First-principles data

1. amorphous InGaZnO<sub>4</sub> (a-InGaZnO<sub>4</sub>), O atom (bonded to 2 Ga and 1 Zn; 3.16 Å from the defect) at interstitial H (charge -1; as a hydroxyl; nearest metals Zn at 2.4 Å, Zn at 2.6 Å, In at 2.8 Å, In at 2.8 Å and In at 2.9 Å): HSE06 on r2SCAN geometries (remark: such values missed their lab check; a learned potential made the glass; it may ionize in a larger cell; metals trap two of the electrons, and in HSE06 such forms are almost never as stable as charge +1; the sign means little, as η is near 1) quadrupole coupling C_Q of ¹⁷O 5.50 MHz
2. amorphous multicomponent oxide with In, Ga and Zn cations in a mole ratio of 2:1:1, O atom (bonded to 2 In and 2 Zn; 2.43 Å from the defect) at an O vacancy holding two H (charge 0; as two H on metals; the missing O was bonded to 2 In and 2 Zn; nearest metals Zn at 2.0 Å, In at 2.1 Å, In at 2.2 Å, Zn at 2.5 Å and Zn at 3.4 Å): LAK on r2SCAN geometries (remark: such values missed their lab check; a learned potential made the glass) quadrupole coupling C_Q of ¹⁷O -2.31 MHz
3. amorphous multicomponent oxide with In, Ga and Zn cations in a mole ratio of 2:1:2, O atom (bonded to 3 In; 3.89 Å from the defect) at an O vacancy holding one H (charge -1; as H on metal; the missing O was bonded to 1 In, 1 Ga and 1 Zn; nearest metals Ga at 1.8 Å, Zn at 2.0 Å, In at 2.5 Å, Zn at 3.0 Å and Zn at 3.3 Å): HSE06 on r2SCAN geometries (remark: such values missed their lab check; a learned potential made the glass; it may ionize in a larger cell; metals trap two of the electrons, and in HSE06 such forms are almost never as stable as charge +1; includes a lasting rearrangement of the glass) quadrupole coupling C_Q of ¹⁷O 5.14 MHz